First-principles data

PBEsol on r2SCAN geometries run on tantalum (Im-3m), Fe interstitial migration (remark: the same calculation in r2SCAN missed its lab check) finished: maximum saddle-point energy along the path, referenced to the guest atom on a substitutional site = 2.85 eV